Computed values

crystal, space group, method, result
Sc9Hf2Zr, Immm, GGA-PBEsol, density of states within about 0.4 eV of the Fermi level 1.476 states/eV per atom; shear modulus (Hill average) 32.17 GPa; Young's modulus (Hill average) 83.07 GPa; highest zone-centre vibration of the computed cell 208.1 cm⁻¹; energy of mixing from Sc3Zr and Sc3Hf in the I4/mmm structure 0.064 meV/atom; Poisson's ratio (Hill average) 0.291
Sn2ReMoS8, P3m1, rVV10, density of states within about 0.4 eV of the Fermi level 0.252 states/eV per atom